Calculated properties

A nearest-neighbor As<sub>Si</sub>–P<sub>Si</sub> pair in α-quartz SiO<sub>2</sub> [P3<sub>2</sub>21, #154] (charge -1, spin 1/2, about C1 symmetry, nucleus: O with 1 Si at 1.58 Å and 1 As at 2.07 Å, 2.07 Å from the atom with the most spin) was studied in HSE (remark: this charge is never the stable one), where its ¹⁷O A-tensor eigenvalue of smallest magnitude equals 7.39 MHz, its oxygen-17 hyperfine interaction tensor eigenvalue with the middle absolute value equals 9.33 MHz, its principal component of A(¹⁷O) with the largest absolute value equals -19.9 MHz and its core-polarisation term of the isotropic ¹⁷O HFCC equals 6.64 MHz.